First-principles data

[optB88-vdW] ScTe (P63/mmc), +0.75% biaxial strain in the (10-10) plane: density of states within about 0.2 eV of the Fermi energy = 0.641 states/eV per atom, strain energy = 1.072 meV atom⁻¹, average in-plane stress (tensile positive) = 0.770 GPa
[EV93] YbHOSe (P21/m, no. 11) (remark: doubtful): hole effective mass (harmonic mean over directions) = 0.833 m_e
[r2SCAN+rVV10] Sn2CdO3 (P21/m) (remark: doubtful: two programs disagree under rev-vdW-DF2): V/N = 17.2 Å³ per atom
[PBEsol] Au4Cu3 (Immm): E_form = -0.05 eV atom⁻¹
[HSE06] BeAs2 (C2/c, no. 15), at 16 GPa: calculated smallest valence-to-conduction band gap at the same k-point = 1.022 eV, hole effective mass (harmonic mean over directions) = 0.205 m_e
[PBEsol] Ni3Ga (I4/mmm, no. 139): density of states within about 0.2 eV of the Fermi energy = 1.295 states/eV per atom, mean carrier speed at the Fermi energy = 1.855 10⁵ m/s, Voigt–Reuss–Hill shear modulus = 71.91 GPa, VRH-averaged elastic modulus E = 193.4 GPa, elastic stiffness c11 = 281.1 GPa, elastic stiffness c12 = 146.7 GPa
[HSE06] Cu2SiSe2Te (Imm2) (remark: doubtful: it includes the strain energy of another functional's geometry): E_form = -0.35 eV atom⁻¹
[r2SCAN] HfTa3Nb4 (I41/amd, no. 141): calculated band gap E_g = 0.00 eV
[sX-LDA] Sc3SbIn2F14 (Imm2, no. 44), at 10 GPa: calculated smallest valence-to-conduction band gap at the same k-point = 4.182 eV
[PBEsol] ordered In0.25Al0.75P (Amm2, no. 38), -1% biaxial strain in the (100) plane: maximum distance from P to its first-shell neighbors = 2.498 Å, strain component in the direction normal to (100) = 0.710 %
[r2SCAN+D3(BJ)] C7H4BrNS (P21): V/N = 12.5 Å³ per atom
[PBEsol] AgAl (Cmmm, no. 65): E_form = 0.07 eV atom⁻¹
[r2SCAN] CoCuAuAgSn4 (Cm, no. 8): density of states within about 0.2 eV of the Fermi energy = 0.402 states/eV per atom, spin polarisation of the electronic states near the Fermi level = -14.93 %, maximum local spin moment = 0.802 Bohr magnetons
[PBEsol] SnPbGe2 (Pmn21): V/N = 29.8 Å³ per atom
[TASK] YLuH2O2S2 (Pm, no. 6): strong-absorption onset (α = 10 μm⁻¹) = 4.925 eV, reflectance (589 nm) = 12.18 %, n at 589 nm = 2.072, extinction coefficient k at 589 nm = 0.000, n at 193 nm = 2.511, extinction coefficient k at 193 nm = 0.987
[MACE-MPA-0 (machine-learned potential)] MgSnS3 (C2/c, no. 15): compression modulus = 45 GPa
[r2SCAN+D3(BJ)] C20H20S2 (P-1, no. 2), at 2 GPa (remark: doubtful): hole effective mass (harmonic mean over directions) = 2.031 m_e
[SCAN] Rb2SCl4Br2 (I4/mmm, no. 139): calculated smallest valence-to-conduction band gap at the same k-point = 2.362 eV
[HSE06] Al2InGa5As7Sb (Pm, no. 6), -0.5% uniaxial strain along [001]: calculated band gap E_g = 0.46 eV
[r2SCAN] Ni7Cu2 (P-62m, no. 189) (remark: doubtful): Voigt–Reuss–Hill shear modulus = 70.62 GPa, VRH-averaged elastic modulus E = 189.2 GPa, elastic stiffness c11 = 322.5 GPa, elastic stiffness c12 = 157.4 GPa, elastic stiffness c13 = 111.4 GPa, elastic stiffness c33 = 358.8 GPa
[PBEsol] B3P2As (Pmm2): longitudinal acoustic velocity (polycrystalline average) = 9.682 km s⁻¹, S-wave velocity of the polycrystalline material = 6.254 km s⁻¹, Θ_D (elastic) = 887.4 K
[HLE17] Ag2HfSO6 (Fm-3m, no. 225), at 2.5 GPa: average electron effective mass = 0.53 m_e
[MS-PBEl] CaAs (Fm-3m): E_form = -0.73 eV atom⁻¹
[r2SCAN] AgCrRh2 (P4/mmm, no. 123): mean carrier speed at the Fermi energy = 4.206 10⁵ m/s, Poisson's ratio (Voigt–Reuss–Hill average) = 0.328, longitudinal acoustic velocity (polycrystalline average) = 5.269 km s⁻¹, S-wave velocity of the polycrystalline material = 2.664 km s⁻¹, Θ_D (elastic) = 368.6 K